mBJ gives In2Al8P5Sb5 (Cm) (+4.5% uniaxial strain along [010], other dimensions held) an electron effective mass of 0.25 electron masses.

PBE+D3(BJ) predicts that InCuBr<sub>4</sub> (P2/m, monoclinic) has an electron effective mass of 0.43 electron masses.

DFT-r2SCAN gives SnGeSi<sub>2</sub>O<sub>8</sub> (Imm2, orthorhombic) an electron effective mass of 0.33 electron masses.

DFT (LDA) gives ScAlN2 (P4/mmm) (+1.6% biaxial strain in the (110) plane) an electron effective mass of 0.18 electron masses.

PBE+D3(BJ) gives InGa3S4 (P3m1) an electron effective mass of 0.18 electron masses.

DFT-PBEsol gives ordered AlAs<sub>0.75</sub>Sb<sub>0.25</sub> (Pmm2, orthorhombic) an electron effective mass of 0.20 electron masses.

DFT (LDA) predicts that Ca<sub>2</sub>SrF<sub>6</sub> (I4/mmm, tetragonal) (+1% (001) biaxial strain) has an electron effective mass of 0.56 electron masses.

DFT-PBEsol gives Zn<sub>3</sub>HgS<sub>3</sub>Se (P3m1, trigonal) (under uniaxial strain of +3% in the [1-100] direction, other dimensions fixed) an electron effective mass of 0.10 electron masses.

PBE+D3(BJ) predicts that cubic SrF2 (Fm-3m) (+0.8% biaxial strain in the (110) plane) has an electron effective mass of 0.51 electron masses.

DFT-PBEsol predicts that NiMgO<sub>2</sub> (R-3m, rhombohedral) (+2.4% biaxial (0001) strain at constant perpendicular cell length) has an electron effective mass of 1.79 electron masses.

DFT-PBE gives AlInS<sub>3</sub> (R-3, rhombohedral) an electron effective mass of 0.14 electron masses.

DFT-PBE predicts that ZrAl<sub>2</sub>SrO<sub>6</sub> (P4/mmm, tetragonal) has an electron effective mass of 0.63 electron masses.

DFT-PBEsol gives GaAgSeS (I2<sub>1</sub>2<sub>1</sub>2<sub>1</sub>, orthorhombic) (-2% (001) biaxial strain) an electron effective mass of 0.08 electron masses.

DFT-PBE predicts that Zn<sub>6</sub>MgO<sub>7</sub> (Imm2, orthorhombic) has an electron effective mass of 0.17 electron masses.

DFT-PBE gives K<sub>5</sub>AuPBi (P6<sub>3</sub>mc, hexagonal) an electron effective mass of 0.22 electron masses.

DFT-PBEsol predicts that ordered Cd<sub>0.5</sub>Mg<sub>0.5</sub>S (P3m1, trigonal) has an electron effective mass of 0.19 electron masses.

DFT-r2SCAN gives Al<sub>3</sub>As<sub>2</sub>Sb (P3m1, trigonal) an electron effective mass of 0.21 electron masses.

DFT-PBE predicts that Sc<sub>2</sub>CdTe<sub>4</sub> (I-4, tetragonal) (-1.5% axial strain in the [001] direction) has an electron effective mass of 0.54 electron masses.

DFT (LDA) gives GeBi<sub>3</sub>SbTe<sub>7</sub> (P3m1, trigonal) (1 GPa) an electron effective mass of 0.11 electron masses.

DFT-PBE predicts that Zr<sub>2</sub>YKO<sub>6</sub> (P4/mmm, tetragonal) (remark: doubtful) has an electron effective mass of 0.53 electron masses.

DFT-PBEsol gives Cu2PbGeS4 (I-4) (+2.4% biaxial strain in the (001) plane, other dimensions held) (remark: doubtful) an electron effective mass of 0.45 electron masses.

DFT-PBE gives spinel cadmium indium oxide (+2.4% biaxial (001) strain at constant perpendicular cell length) an electron effective mass of 0.13 electron masses.

DFT-PBE predicts that MgSiO3 (R32) (+1.2% uniaxial strain along [1-100]) has an electron effective mass of 0.37 electron masses.

DFT-PBE gives ordered Hf<sub>0.4</sub>Zr<sub>0.6</sub>O<sub>2</sub> (I4/mmm, tetragonal) (-1.5% (001) biaxial strain) an electron effective mass of 0.80 electron masses.

DFT (LDA) predicts that GaBiS<sub>2</sub>Te (Imm2, orthorhombic) has an electron effective mass of 0.84 electron masses.

r2SCAN+D3(BJ)-ATM predicts that Ga2Al2PAs3 (P-4m2) (+1% biaxial strain in the (001) plane, other dimensions held) has an electron effective mass of 0.16 electron masses.

DFT (LDA) gives ordered MoSe<sub>0.5</sub>S<sub>1.5</sub> (P3m1, trigonal) (+0.8% (0001) biaxial strain) an electron effective mass of 0.63 electron masses.

DFT-PBEsol gives Ca2TiPtO6 (C2/m) (-1% biaxial strain in the (010) plane) an electron effective mass of 0.82 electron masses.

DFT-PBE predicts that ordered Mg<sub>0.75</sub>Zn<sub>0.25</sub>F<sub>2</sub> (Pmmm, orthorhombic) has an electron effective mass of 0.56 electron masses.

rev-vdW-DF2 predicts that BN (P-6m2) (+2% biaxial strain in the (0001) plane, other dimensions held) (remark: doubtful: the result may have an error that comes from the set-up or the analysis) has an electron effective mass of 0.89 electron masses.

DFT-PBE gives ScGaB2N4 (P-42m) (+1.6% uniaxial strain along [110]) an electron effective mass of 1.00 electron masses.

MS2 predicts that Hf<sub>2</sub>SrBaO<sub>6</sub> (Imm2, orthorhombic) has an electron effective mass of 0.58 electron masses.